Compound  Method  Remark  Result
Si-rich antiphase boundary on (1 1 1) with displacement vector 1/2[1 0 0] in fluorite CoSi2  RPBE  not checked against measurements  E_APB with the Si chemical potential fixed at its elemental value 0.510 J m-2
Ru-rich (2 1 0) antiphase boundary with displacement vector 1/2[1 -1 1] in CsCl-type RuAl  r²SCAN  not checked against measurements  E_APB with the Al chemical potential fixed at its elemental value 1.703 J m-2
Au-rich antiphase boundary on (1 1 1) with displacement vector 1/2[1 0 0] in fluorite AuAl2  RPBE  not checked against measurements  E_APB with the Al chemical potential fixed at its elemental value 0.680 J m-2
a fault with a vector of about [0.43 -0.36 0.5], which began as the Al-rich antiphase boundary on (2 1 0) with displacement vector 1/2[1 -1 1] in CsCl-type IrAl  r²SCAN  not checked against measurements; it slid to another displacement vector as it relaxed  E_APB with the Al chemical potential fixed at its elemental value 0.681 J m-2
planar defect with a translation vector near [0.35 -0.38 0.46] derived from the (2 3 1) anti-phase boundary of shift 1/2[1 -1 1] in NiAl with the CsCl structure  RPBE  not checked against measurements; it slid to another displacement vector as it relaxed  APB energy 0.654 J m-2